the insertion AlF + H₃Sn–SnH₃ → H₃Sn–AlF–SnH₃ was studied in CCSD(T) (PySCF, jul-cc-pV(D+d)Z), where its insertion barrier ΔE‡ equals 104.69 kJ/mol, its reaction energy ΔE equals -47.75 kJ/mol and its singlet–triplet separation of the inserting reagent equals 317.12 kJ/mol.
Within r²SCAN (VASP, relaxed), the amorphous Ti₀.₅₀(Si,Ge)0.50 contact to Si₀.₅Ge₀.₅ with Si replaced by As at film site 8 (sample 15, neighbouring atoms 5 Ti, 2 Ge and 2 Si) is found to have a segregation energy ΔE_seg vs. bulk of -0.632 eV, an electron SBH shift of -0.081 eV and a volume increase due to the dopant of 3.40 Å^3.
the Cu Σ5(210) grain boundary with S at interstitial site 1 was studied in r²SCAN (our DFT code, on a learned potential's structure, coarse mesh), where its segregation energy per point defect equals -1.30 eV and its γGB equals -0.458 J m-2.
Within r²SCAN (our DFT code, on a learned potential's structure), a Σ7 twist (0001) grain boundary in Ru with C in hole 1 and S for its tight atom is found to have a grain boundary specific resistivity of 0.6871 fΩ m².
Within PET-MAD (a learned potential), Si hopping along Si⁰-Si³⁺-O at a Si(001)/SiO2 interface, model A (entry 2: Si-Si 2.33 Å, Si-O-Si 124°) is found to have an E_f (relative to the atom in c-Si) of 3.60 eV and an energy barrier for the hop of 1.20 eV.
Sb hopping along Si⁴⁺-O-Pb(for Si⁴⁺) in amorphous SiO2, model A (across 14: Si-O-Si 130°) was studied in PET-MAD (a learned potential), where its E_f (relative to the atom in c-Si) equals -2.82 eV and its reaction energy of the hop equals -0.857 eV.
Within LDA (CP2K, on a learned potential's structure), a Σ5(310) GB in Cu is found to have a grain boundary specific resistivity of 0.1468 fΩ m².
the insertion SiH(SiH₃) + H₃Si–PH₂ → H₃Si–SiH(SiH₃)–PH₂ was studied in ωB97M-V (PySCF, def2-TZVPD), where its dissociation energy of the complex back to reactants equals 110.51 kJ/mol, its insertion barrier ΔE‡ equals -23.29 kJ/mol and its reaction energy ΔE equals -225.31 kJ/mol.
O₂ on 3/4 ML O/Ru(0001) under -3% lattice strain was studied in PET-MAD (a learned potential), where its O₂ dissociation activation energy Ea equals 0.00 eV and its ΔE for dissociative adsorption of O₂ equals -3.84 eV.
Within PET-MAD (a learned potential), arsenic diffusing via Si⁰–Si³⁺–O at the -8.1%-strained SiO₂/Si(111) interface with net charge -1 (model A, entry 13: Si–Si bond length 2.34 Å, Si–O–Si bond angle 133°) is found to have a defect formation energy relative to the atom in c-Si and an equally charged host of 2.67 eV and a reaction energy of the hop of 2.71 eV.
B hopping along Si⁰-Si³⁺-O at a Si(110)/SiO2 interface, model E (entry 1: Si-Si 2.34 Å, Si-O-Si 115°) with charge +1 was studied in HSE06 (CP2K, on a learned potential's structure), where its reaction energy of the hop equals 0.303 eV and its energy barrier for the hop equals 0.965 eV.
Within r²SCAN (VASP, relaxed), P substituting for Ge in plane 2 (site 1, 4 Ge neighbors) at the a-Ti₀.₅₀Ge₀.₅₀/Ge interface, sample 1 is found to have a segregation energy ΔE_seg vs. bulk of -0.41 eV, an electron SBH shift of -0.282 eV and a volume increase due to the dopant of -1.58 Å^3.